Calculated properties

Q: What does r2SCAN give for an In atom (neighbours O at 2.04, 2.09, 2.10, 2.18 and 2.33 Å; nearest metal Ga at 2.98 Å; 4.19 Å from the defect) at an O vacancy (charge +1; the missing O was bonded to 2 In and 1 Ga; nearest metals Ga at 2.0 Å, In at 2.3 Å, In at 2.6 Å, Zn at 2.8 Å and In at 3.1 Å) in amorphous InGaZnO4 quenched at 270 K/ps (remark: not checked against measurements; a learned potential made the glass; this method's Ga and In couplings were 30 to 70% too small in two measured radicals; the isotropic part lacks core polarization; this form is never the stable one in HSE06)?
A: The isotropic ¹¹⁵In hyperfine coupling is 159 MHz, the principal ¹¹⁵In hyperfine value (smallest in size) is 156 MHz, the principal ¹¹⁵In hyperfine value (middle in size) is 157 MHz and the principal ¹¹⁵In hyperfine value (largest in size) is 163 MHz.